Computed values

Q: What does DFT-r2SCAN give for Ga2Ag5 in No. 15 (pH: 14)?
A: The OH electroadsorption potential from r2SCAN is 0.05 V and the electrosorption valency γ(OH) computed with the r2SCAN functional is -1.2.